Formula	Symmetry	Theory	Result
CaMn3O5	P21/m	r2SCAN+U	minimum manganese–oxygen bond distance d_min 1.90 Å; minimum calcium–oxygen bond distance d_min 2.30 Å
Mn₃GaN	Pm3̄m	DFT-r2SCAN	minimum manganese–nitrogen bond distance d_min 2.00 Å; minimum manganese–gallium bond distance d_min 2.82 Å